Calculations on a La4InGa3(11-20) slab (R-3m) (d_slab = 5.3 Å) with HSE12s (remark: doubtful: it includes the strain energy of another functional's geometry) yield a γ_surf of 0.83 J/m².
Calculations on the (110) surface of Co2PdNi2 (I4/mmm) (7.2 Å film) with r2SCAN meta-GGA yield a γ_surf of 2.09 J/m².
With mBEEF, we obtain for an Y3PdAl3Si2(10-10) slab (P-62m) (d_slab = 17.8 Å) (remark: doubtful: it includes the strain energy of another functional's geometry) a γ_surf of 1.14 J/m².
With DFT-LDA, we obtain for a NaLiZnO2(100) slab (C2/m) (d_slab = 21.1 Å) (remark: doubtful: it includes the strain energy of another functional's geometry) a γ_surf of 0.58 J/m².